{"formula": "the reaction MoOCl2* → MoCl2* + O* on Mo(321)", "xc": "harmonic transition-state theory on RPBE//rev-vdW-DF2", "log10 of the forward rate constant in s⁻¹ (200 °C)": 10.3, "log10 of the forward rate constant in s⁻¹ (300 °C)": 10.8, "log10 of the forward rate constant in s⁻¹ (400 °C)": 11.1, "log10 of the backward rate constant in s⁻¹ (300 °C, per site at unit coverages)": 5.3}
{"formula": "reaction IrF₂* + H* → IrF* + HF* on the Al/Ir-terminated IrAl(110) surface", "xc": "harmonic transition-state theory on rev-vdW-DF2", "remark": "this method missed its lab check on barriers; the surface itself rearranges; a lower path, on which other bonds change too, may exist; only an estimate, as no saddle converged; further bonds break past the saddle", "log10 of the forward rate constant in s⁻¹ (200 °C, per site at unit coverages)": -1.4, "log10 of the forward rate constant in s⁻¹ (300 °C, per site at unit coverages)": 1.1, "log10 of the forward rate constant in s⁻¹ (400 °C, per site at unit coverages)": 2.8, "log10 of the backward rate constant in s⁻¹ (300 °C, per site at unit coverages)": 4.9}
{"formula": "CH₂C* + O* -> CHC* + OH* on Ni (111)", "xc": "harmonic transition-state theory on r2SCAN+rVV10//rev-vdW-DF2", "remark": "the same calculation in rev-vdW-DF2 missed its lab check on barriers", "log10 of the forward rate constant in s⁻¹ (200 °C, per site at unit coverages)": 1.1, "log10 of the forward rate constant in s⁻¹ (300 °C, per site at unit coverages)": 3.3, "log10 of the forward rate constant in s⁻¹ (400 °C, per site at unit coverages)": 4.8, "log10 of the backward rate constant in s⁻¹ (300 °C, per site at unit coverages)": 2.2}
{"formula": "reaction Ta((CH3)3CN)(N(CH3)2)3(NH2)* → Ta((CH3)3CN)(N(CH3)2)3(NH)* + H* on N-terminated ε-TaN(10-11)", "xc": "harmonic transition-state theory on optB88-vdW//rev-vdW-DF2", "remark": "the same calculation in rev-vdW-DF2 missed its lab check on barriers", "log10 of the forward rate constant in s⁻¹ (200 °C)": 6.5, "log10 of the forward rate constant in s⁻¹ (300 °C)": 7.7, "log10 of the forward rate constant in s⁻¹ (400 °C)": 8.5, "log10 of the backward rate constant in s⁻¹ (300 °C, per site at unit coverages)": -4.0}
{"formula": "*WO₂F → *WO₂ + *F over W(110)", "xc": "harmonic transition-state theory on optB88-vdW//rev-vdW-DF2", "remark": "the same calculation in rev-vdW-DF2 missed its lab check on barriers", "log10 of the forward rate constant in s⁻¹ (200 °C)": -0.1, "log10 of the forward rate constant in s⁻¹ (300 °C)": 2.1, "log10 of the forward rate constant in s⁻¹ (400 °C)": 3.6, "log10 of the backward rate constant in s⁻¹ (300 °C, per site at unit coverages)": 3.1}
{"formula": "the reaction CHCHCHC* → CHCHC* + CH* on Si-terminated TiSi(210) (axes b < c < a)", "xc": "harmonic transition-state theory on optB88-vdW//rev-vdW-DF2", "remark": "the same calculation in rev-vdW-DF2 missed its lab check on barriers", "log10 of the forward rate constant in s⁻¹ (200 °C)": -3.3, "log10 of the forward rate constant in s⁻¹ (300 °C)": -0.4, "log10 of the forward rate constant in s⁻¹ (400 °C)": 1.7, "log10 of the backward rate constant in s⁻¹ (300 °C, per site at unit coverages)": 3.1}
{"formula": "elementary step SiH₂N(C(CH₃)(NCH₃))(CH₃)* → SiH₂* + Me-amd* on the (0001) surface of ruthenium", "case": "Me-amd: N,N'-dimethylacetamidinate", "xc": "harmonic transition-state theory on RPBE//rev-vdW-DF2", "log10 of the forward rate constant in s⁻¹ (200 °C)": 13.0, "log10 of the forward rate constant in s⁻¹ (300 °C)": 13.1, "log10 of the forward rate constant in s⁻¹ (400 °C)": 13.1, "log10 of the backward rate constant in s⁻¹ (300 °C, per site at unit coverages)": 7.9}
{"formula": "dissociation step *CH₃N(C)CH → *CH₃NC + *CH on the (111) facet of Rh", "xc": "harmonic transition-state theory on optB88-vdW//rev-vdW-DF2", "remark": "the same calculation in rev-vdW-DF2 missed its lab check on barriers", "log10 of the forward rate constant in s⁻¹ (200 °C)": 6.9, "log10 of the forward rate constant in s⁻¹ (300 °C)": 8.0, "log10 of the forward rate constant in s⁻¹ (400 °C)": 8.8, "log10 of the backward rate constant in s⁻¹ (300 °C, per site at unit coverages)": -0.9}